First-principles data

beta-Si3N4 (space group P63/m), interstitial C, charge +3, spin 1/2, about Cs symmetry, nucleus: N with 1 C at 1.43 Å and 3 Si at 1.86 to 1.89 Å, 1.43 Å from the atom with the most spin, mean of 2 alike by DD-PBE0 on HSE06 geometries → ¹⁴N isotropic hyperfine coupling constant 6.73 MHz, ¹⁴N anisotropic hyperfine constant b (A∥ = a + 2b) 3.28 MHz, ¹⁴N quadrupole coupling constant e²qQ/h 2.32 MHz, integrated spin magnetization in the atom's Voronoi volume 0.053 electrons
GaN, B_Ga–B_Ga complex, charge +1, spin 1/2, about C1 symmetry, nucleus: N with 1 B at 1.60 Å and 2 Ga at 2.00 to 2.01 Å, with the most spin by PBEsol on HSE06 geometries → ¹⁴N isotropic hyperfine coupling constant 22.4 MHz, ¹⁴N anisotropic hyperfine constant b (A∥ = a + 2b) 31.8 MHz, ¹⁴N quadrupole coupling constant e²qQ/h 2.91 MHz, integrated spin magnetization in the atom's Voronoi volume 0.686 electrons